First-principles data

With DFT (PBEsol), we obtain for the (010) face of AsBiRh₂ in P2₁/c, #14 (9.8 Å thick film) a γ_surf of 1.01 J m-2.

Calculations on the Zn(Sn) defect in IrRuSnTi in I-4m2, #119 (1 out of 8) with vdW-DF2 (remark: doubtful: it includes the strain energy of another functional's geometry) yield a substitution energy E_sub of -0.61 eV.